HSE06 on r2SCAN geometries run on melt-quenched amorphous InGaZnO4 (quench rate 3 K/ps), O atom (bonded to 1 Ga and 3 Zn; 2.84 Å from the defect) at an O vacancy holding one H (charge -1; as H on metal; the missing O was bonded to 1 Ga and 3 Zn; nearest metals Zn at 2.0 Å, Ga at 2.0 Å, In at 2.1 Å, Zn at 2.8 Å and Ga at 2.9 Å) (remark: such values missed their lab check; a learned potential made the glass; metals trap two of the electrons, and in HSE06 such forms are almost never as stable as charge +1) finished: ¹⁷O quadrupole coupling C_Q (eQV_zz/h) = -2.20 MHz